1. W_Ga with an additional H near the a-SiO2/a-InGaZnO4 interface, model 2, a-InGaZnO4 side of interface 1, d = 6.8 Å: r2SCAN (remark: one site in one model; includes a wider rearrangement of the stack; binding against interstitial H probably comes from the glass's unlike sites, not an attraction; an unsure charge correction; not checked against measurements) H dissociation energy to interstitial H 5.0 Å into a-InGaZnO4, EF at mid-gap of a-InGaZnO4 0.74 eV